At the r2SCAN+rVV10 level, α-MoB-structured WB (110) covered by Sb (0001) shows a work of separation of 1.05 J/m², a work of adhesion (at most twice the metal's surface energy) of 0.60 J/m², a contact angle of 0 degrees and a spacing of 2.29 Å.

According to r2SCAN+rVV10, AcH₂ (110) (Fm3̄m)/YGe (010) (Cmcm) has a work of separation of 1.56 J/m², a shortest distance across of 2.30 Å and a contact potential of -0.81 eV.